According to HSE, an O atom (bonded to 1 Ga at 1.84 Å, 1 Zn at 1.98 Å and 1 In at 2.04 Å; 2.6 Å from the defect's centre; 6.4 Å into the amorphous InGaZnO4 from the other interface) at an O vacancy with added F (charge +1; 6.3 Å into the amorphous InGaZnO4 from the interface) in a stack of a-Al2O3 on a-InGaZnO4 (remark: one small model of the interface) has an intrinsic-atomic-orbital (IAO) charge of O (ground state) of -0.92 e.